HSE06-D3(BJ)//r2SCAN+rVV10 gives the reaction Zr* + 4 F* + 3 Ga(NMe2)3(g) → Zr vacancy + ZrF(NMe2)3(g) + 3 GaF(NMe2)2(g) at a top Zr atom (originally bonded to 6 F; already out on the surface, 6.4 Å from its lattice site) on fluorinated ($\bar{1}$11) surface of monoclinic ZrO$_2$ with 18.0 F atoms per nm² (in a rebuilt form of the surface, 1.33 nm² cell) (remark: r2SCAN+rVV10 missed its lab check on which materials etch; the last uptake includes an O atom's return to its site; the surface has many rebuilt forms, and lower ones may exist; the surface is metastable, as it has a lower form) a ΔE$_{overall}$ per atom removed of 3.76 eV. rev-vdW-DF2//r2SCAN+rVV10 gives the reaction Zr* + 4 F* + 2 H2(g) → Zr vacancy + ZrH2F2(g) + 2 HF(g) at a top Zr atom (originally bonded to 6 F) on amorphous ZrF4 (1.39 nm² cell) (remark: r2SCAN+rVV10 missed its lab check on which materials etch; one site of one small amorphous model) a ΔE$_{overall}$ per atom removed of 6.94 eV.